formula & symmetry & theory & bulk modulus [GPa] \\
\hline
orthorhombic CuAlBr$_4$ & No. 33 & r2SCAN+rVV10 & 16 \\
trigonal Cu$_{18}$In$_9$Ga$_8$CmO$_{36}$ & No. 164 & r2SCAN & 148 \\
tetragonal ThScAl & No. 99 & r2SCAN & 67 \\
monoclinic V$_2$GeAs$_3$ & No. 8 & r2SCAN & 106 \\
trigonal K$_2$Cd$_3$Te$_4$ & No. 164 & r2SCAN+rVV10 & 25 \\
cubic KBiTeS & No. 216 & r2SCAN+rVV10 & 37 \\
orthorhombic Mg$_4$Zn$_3$O$_7$ & No. 65 & r2SCAN & 178 \\
tetragonal SrAg$_2$O$_4$ & No. 131 & r2SCAN & 57 \\
Pb2Bi2Cu2O4TeSe & Pmma & r2SCAN+rVV10 & 52 \\
monoclinic LiLa$_2$YTa$_2$O$_8$F$_4$ & No. 15 & r2SCAN & 121 \\
stannite Cu$_2$HgSiTe$_4$ & No. 121 & r2SCAN+rVV10 & 57 \\
rhombohedral Fe$_2$(SO$_4$)$_3$ & No. 148 & r2SCAN & 50 \\
monoclinic BaNd$_2$Ir$_2$H$_{12}$Te & No. 12 & r2SCAN & 54 \\
orthorhombic V$_3$RuPd$_4$ & No. 47 & r2SCAN & 191 \\
orthorhombic Rh$_3$In$_6$Te & No. 42 & r2SCAN & 101 \\
rhombohedral DyOF & No. 166 & r2SCAN & 154 \\